First-principles data

Ba2SrBi2 in Ibam, No. 72 by r²SCAN shifted to the HSE06 gap + SOC → calculated absorption edge offset above Eg 0.42 eV, absorption threshold for vertical transitions at α = 10 μm⁻¹ 1.70 eV, coefficient of direct absorption for 589 nm light 29 per μm, ideal solar cell efficiency η (thickness L = 0.5 μm, direct absorption) 8.2 %